Computed values

N12 predicts that a lead dopant on a silver site (Pb$_\text{Ag}$) (site 1 of 7) in Au$_3$Ag$_7$In$_2$ (P3m1, trigonal) (1 out of 28) (remark: doubtful: it includes the strain energy of another functional's geometry) has an energy of substitution of 0.62 eV.

MACE-MPA-0 (machine-learned potential) predicts that a sodium dopant on an yttrium site (Na$_\text{Y}$) in tetragonal yttrium dicarbide (I4/mmm, tetragonal) (1 out of 8) has an energy of substitution of 3.14 eV.

PET-MAD-S 1.6 (machine-learned potential) predicts that an arsenic dopant on a germanium site (As$_\text{Ge}$) (site 5 of 6) in Sn$_5$Ge$_6$Si$_5$ (P1, triclinic) (1 out of 12) has an energy of substitution of 0.28 eV.

r2SCAN+SOC predicts that As substituting for Te (site 6 of 7) in CdHg6Te7 (Cm) (1 in 21) (remark: doubtful: it includes the strain energy of another functional's geometry) has an energy of substitution of 0.84 eV.

LDA predicts that an antimony dopant on a tellurium site (Sb$_\text{Te}$) (4-fold site) in CsAlTe$_2$ (C2, monoclinic) (1 out of 16) (remark: doubtful: it includes the strain energy of another functional's geometry) has an energy of substitution of 1.65 eV.

r2SCAN-L gives a lead dopant on a titanium site (Pb$_\text{Ti}$) in Ti$_2$Te (I4/mmm, tetragonal) (1 out of 18) an energy of substitution of 2.13 eV.

GGA-PBEsol predicts that a vanadium dopant on a nickel site in FePt$_2$Ni (P4/mmm, tetragonal) (1 out of 8) (remark: doubtful) has an energy of substitution of -1.08 eV.

r²SCAN predicts that a silicon dopant on a carbon site (Si$_\text{C}$) in strontium carbonate (Imm2, orthorhombic) (1 out of 8) has an energy of substitution of -1.65 eV.

OFR2 predicts that a tin dopant on an aluminum site (Sn$_\text{Al}$) in ZrRhAl$_2$ (P4/mmm, tetragonal) (1 out of 16) (remark: doubtful: it includes the strain energy of another functional's geometry) has an energy of substitution of 0.84 eV.

MACE-MPA-0 (machine-learned potential) gives Mg substituting for Li in LiO (P42/mnm) (1 in 16) an energy of substitution of -1.29 eV.

HSE gives W substituting for Ti (site 1 of 3) in TaTi5C4Si2 (P-3m1) (1 in 20) (remark: doubtful: it includes the strain energy of another functional's geometry) an energy of substitution of 1.53 eV.

r²SCAN gives an arsenic dopant on a ruthenium site (As$_\text{Ru}$) in rutile ruthenium dioxide (1 out of 8) an energy of substitution of 0.06 eV.

PET-OMat-S (machine-learned potential) predicts that Au substituting for Pt (site 1 of 4) in Pt7In3 (P-1) (1 in 21) has an energy of substitution of 0.34 eV.

r2SCAN+SOC gives an iodine dopant on a tellurium site (I$_\text{Te}$) in Pd$_2$BiTe$_3$ (P-3m1, trigonal) (1 out of 18) (remark: doubtful: it includes the strain energy of another functional's geometry) an energy of substitution of 0.21 eV.

r2SCAN+D4 predicts that an antimony dopant on a sulfur site (Sb$_\text{S}$) (site 1 of 3) in hexagonal gallium(III) sulfide (1 out of 18) (remark: doubtful: it includes the strain energy of another functional's geometry) has an energy of substitution of 2.50 eV.

r2SCAN+rVV10 predicts that a cadmium dopant on an aluminum site (Cd$_\text{Al}$) in silver aluminum selenide (P4$_2$/m, tetragonal) (1 out of 8) has an energy of substitution of 2.25 eV.

MACE-MPA-0+D3(BJ) (machine-learned potential) predicts that a platinum dopant on an aluminum site (Pt$_\text{Al}$) in chalcopyrite silver aluminum sulfide (1 out of 10) has an energy of substitution of 3.85 eV.

r²SCAN predicts that a lutetium dopant on a magnesium site (Lu$_\text{Mg}$) (6-fold site) in Mg$_3$Nb$_6$O$_{11}$ (P-3m1, trigonal) (1 out of 6) (remark: doubtful) has an energy of substitution of -0.48 eV.

PET-OMat-S (machine-learned potential) predicts that a palladium dopant on a cobalt site (Pd$_\text{Co}$) in TiCoNiZn (F-43m, cubic) (1 out of 8) has an energy of substitution of -0.37 eV.

r2SCAN+rVV10 predicts that a bromine dopant on an oxygen site (Br$_\text{O}$) in lithium niobite (LiNbO$_2$) (1 out of 16) has an energy of substitution of 6.48 eV.

HSE gives Mg substituting for Zn in HfCuZn (P31m) (1 in 9) (remark: doubtful: it includes the strain energy of another functional's geometry) an energy of substitution of 0.70 eV.

GAM predicts that a nitrogen dopant on a sulfur site (N$_\text{S}$) (site 2 of 4) in HfTiS$_2$Se$_2$ (P3m1, trigonal) (1 out of 12) (remark: doubtful: it includes the strain energy of another functional's geometry) has an energy of substitution of 0.94 eV.

LDA gives an aluminum dopant on a cadmium site (Al$_\text{Cd}$) in CdHg$_2$SeTe$_2$ (I-4m2, tetragonal) (1 out of 5) (remark: doubtful: it includes the strain energy of another functional's geometry) an energy of substitution of 0.01 eV.

GGA-PBEsol gives an iron dopant on a platinum site (Fe$_\text{Pt}$) (13-fold site) in Pt$_2$PdGe (Fmmm, orthorhombic) (1 out of 16) an energy of substitution of 0.65 eV.